crystal & method & remark & result \\
\hline
cubic TaN(100)/ScN(100) & r²SCAN+rVV10 & this method failed a lab check: work of separation & work of separation (WoS) 4.05 J m⁻² \\
I-42d CuBS2(101) on P4/ncc Sr3SiO5(110) & r²SCAN+rVV10 & - & work of separation (WoS) 0.971 J m⁻²; minimum atom–atom distance between film and substrate 1.30 Å; interface dipole 2.08 eV \\
P4mm PbTiO3(100) on Fm-3m PbTe(110) & r²SCAN+rVV10 & - & work of separation (WoS) 0.533 J m⁻²; minimum atom–atom distance between film and substrate 2.65 Å; interface dipole -0.113 eV \\
CrCl$_{3}$(0001)/Ba$_{4}$Ta$_{2}$O$_{9}$(0001) & r²SCAN+rVV10 & - & work of separation (WoS) 0.249 J m⁻²; minimum atom–atom distance between film and substrate 3.40 Å; interface dipole 1.78 eV \\
Hf(0001)/HfS$_{2}$(0001) & r²SCAN+rVV10 & this method failed a lab check: work of separation & work of separation (WoS) 1.93 J m⁻² \\
Fd-3m LaNi2(100) on Pnma Co2Si(100) & r²SCAN+rVV10 & - & work of separation (WoS) 3.73 J m⁻²; minimum atom–atom distance between film and substrate 2.28 Å; contact potential difference Φ(LaNi$_{2}$) − Φ(Co$_{2}$Si) -1.34 eV \\
SrMnO$_{3}$(111)/rhombohedral Al$_{2}$O$_{3}$(01$\bar{1}$2) & r²SCAN+rVV10 & - & work of separation (WoS) 1.92 J m⁻²; minimum atom–atom distance between film and substrate 1.71 Å; interface dipole -1.61 eV \\
CsBr(110)/MgSe(100), coincidence cell 2 & r²SCAN+rVV10 & - & work of separation (WoS) 0.294 J m⁻²; minimum atom–atom distance between film and substrate 2.71 Å; interface dipole -1.03 eV \\
potassium tetrachloroplatinate (001) on top of sodium fluoride (100) & r²SCAN+rVV10 & - & work of separation (WoS) 0.203 J m⁻²; minimum atom–atom distance between film and substrate 2.62 Å; interface dipole -0.827 eV \\
cubic CdSe(110)/RbLuO$_{2}$(0001), coincidence cell 2 & r²SCAN+rVV10 & - & work of separation (WoS) 0.327 J m⁻²; minimum atom–atom distance between film and substrate 3.47 Å; interface dipole 2.82 eV \\
BaHCl(001)/tetragonal HfO$_{2}$(001) & r²SCAN+rVV10 & - & work of separation (WoS) 0.633 J m⁻²; minimum atom–atom distance between film and substrate 2.49 Å; interface dipole -0.508 eV \\
Ir(111) on Zr-ended SrZrO3(101) (orthorhombic perovskite structure) & r²SCAN+rVV10 & this method failed a lab check: a work of adhesion's change between two substrates & interfacial cleavage energy 1.53 J m⁻²; work of adhesion (capped at twice the metal surface energy) 1.53 J m⁻²; wetting angle 118 degrees \\